Simulation summary

Within r2SCAN, Mn3CoB4 (space group No. 6) is found to have a ratio of the two largest principal plasma energies (smaller/larger) of 0.95, a planar-surface αs of 43 %, a daylight transmittance at a film thickness of 10 nm of 19.8 %, a localized surface plasmon resonance quality factor −ε1/ε2 at 555 nm of 0.07, a reflectance at 555 nm of 56 % and an absolute reflectance anisotropy between polarizations at 555 nm of 10 points. CaBi2 (space group No. 12) was studied in r²SCAN+rVV10, where its ratio of the two largest principal plasma energies (smaller/larger) equals 0.60, its planar-surface αs equals 42 %, its daylight transmittance at a film thickness of 200 nm equals 0.00 %, its localized surface plasmon resonance quality factor −ε1/ε2 at 555 nm equals 0.00, its reflectance at 555 nm equals 54 % and its absolute reflectance anisotropy between polarizations at 555 nm equals 22 points. Zr3Mn4Ge4 (space group No. 71) was studied in r2SCAN, where its ratio of the two largest principal plasma energies (smaller/larger) equals 0.86, its planar-surface αs equals 48 %, its daylight transmittance at a film thickness of 10 nm equals 26 %, its localized surface plasmon resonance quality factor −ε1/ε2 at 800 nm equals 0.00, its reflectance at 800 nm equals 54 % and its absolute reflectance anisotropy between polarizations at 800 nm equals 3 points. Ba2Ni2Zn (space group No. 166) was studied in r²SCAN+rVV10, where its ratio of the two largest principal plasma energies (smaller/larger) equals 1, its planar-surface αs equals 47 %, its daylight transmittance at a film thickness of 10 nm equals 38 %, its localized surface plasmon resonance quality factor −ε1/ε2 at 633 nm equals 0.00, its reflectance at 633 nm equals 47 % and its absolute reflectance anisotropy between polarizations at 633 nm equals 18 points. InGaBi2 (space group No. 122) was studied in r²SCAN+rVV10 (remark: only rough, in a semimetal), where its ratio of the two largest principal plasma energies (smaller/larger) equals 1. Within r2SCAN, 2H-AgNiO2 (space group P63/mmc) is found to have a ratio of the two largest principal plasma energies (smaller/larger) of 1, a planar-surface αs of 65 %, a daylight transmittance at a film thickness of 10 nm of 51 %, a localized surface plasmon resonance quality factor −ε1/ε2 at 633 nm of 0.00, a reflectance at 633 nm of 28 % and an absolute reflectance anisotropy between polarizations at 633 nm of 3 points. Within r2SCAN, Mn12Ge5 (space group No. 155) is found to have a ratio of the two largest principal plasma energies (smaller/larger) of 1, a planar-surface αs of 45 %, a daylight transmittance at a film thickness of 10 nm of 26 %, a localized surface plasmon resonance quality factor −ε1/ε2 at 633 nm of 0.00, a reflectance at 633 nm of 53 % and an absolute reflectance anisotropy between polarizations at 633 nm of 4 points. Within r2SCAN, AlHf4N3 (space group No. 194) is found to have a ratio of the two largest principal plasma energies (smaller/larger) of 0.93, a planar-surface αs of 37 %, a daylight transmittance at a film thickness of 10 nm of 17 %, a localized surface plasmon resonance quality factor −ε1/ε2 at 633 nm of 0.091, a reflectance at 633 nm of 62 % and an absolute reflectance anisotropy between polarizations at 633 nm of 1 points.